Simulation summary

Formula & System & Method & Remark & Result \\
\hline
HCl/4H-SiC(112̄0) at 3.7 HCl nm⁻², from the clean surface & 1.07 nm² surface cell & r²SCAN+rVV10 & from a provisional projection & baseline mean ICOHP per surviving C–Si back bond, prior to modification, surface C that goes on to bond 1 added H -8.53 eV; ICOHP_avg,after of retained C–Si back bonds for surface C coordinated by 1 added H -7.32 eV \\
Si(110) with one H on every top Si atom after H→I exchange of 0.8 per nm² & 1.25 nm² surface cell & r²SCAN+rVV10 & from a provisional projection & baseline mean ICOHP per surviving Si–Si back bond, prior to modification, surface Si that goes on to bond 1 added I -5.56 eV; final-state average ICOHP of the unbroken back bonds to Si of surface Si atoms having 1 added I neighbours -5.56 eV \\